Calculated properties

Formula, Symmetry, Case, Functional, V/N [A^3/atom]
GaWSi, "P6222, No. 180", -, r²SCAN, 14.3
Cr2Ge, "I4/mcm, No. 140", -, r²SCAN, 14.6
CuMnOSe, P-1, -, r²SCAN+rVV10, 15.9
TlBa2IrTa2O9, P-3m1, -, r²SCAN, 13.3
Li2GeIrO6, "Pnn2, No. 34", -, r²SCAN, 9.8
MoAlYN4, "Cmcm, No. 63", -, r²SCAN, 13.3
MgV2O3, C2/m, -, HSE, 9.7
Co5Si10Bi2, "P-3m1, No. 164", spin polarization neglected, r²SCAN+rVV10, 15.2